* clean TiN(100) slab, surface Ti atom (bonded to 5 N, and to F of the adsorbate; 0.1 Å above the adsorbate-free surface's top heavy atom) beside reacted CF (split into C (on N and Ti) and F (on Ti)), adsorbed at a surface density of 0.86 × 10¹⁴ per cm²: RPBE ΔSCF on r2SCAN+rVV10 geometries (remark: its lab check passed, but had no case like this; its calibration, in a metal, may not carry over; other products may be lower) core-level Ti 2p3/2 binding energy (from the Fermi level, calibrated to one measured line) 455.54 eV